First-principles data

compound	case	theory	remark	result
bilayer of WSiGeN4 (N-Si-N-W-N-Ge-N from the bottom) on WSi2N4 in AbBcBbA CaAbAaC stacking	site order bottom to top, uppercase = anion, coherently strained layers	LDA	not checked against measurements	energy relative to AbBcBbA BcCaCcB stacking 0.03 meV per unit cell; van der Waals gap (distance between facing atomic planes) 2.996 Å; electrostatic potential difference (vacuum above minus vacuum below) -692.5 mV; ω_shear (rigid layers) 14.1 cm⁻¹; LB mode frequency (rigid-layer approximation) 22.7 cm⁻¹
a parallel bilayer of WSi2N4 midway between AbBcBbA BcCaCcB and AbBcBbA CaAbAaC stacking	at +2% biaxial strain, sites lettered from the bottom, anions in capitals	HSE06-D3(BJ) on r²SCAN+rVV10 geometries	not checked against measurements; sensitive to the layer spacing, which this method didn't relax	energy relative to AbBcBbA BcCaCcB stacking 20.61 meV per unit cell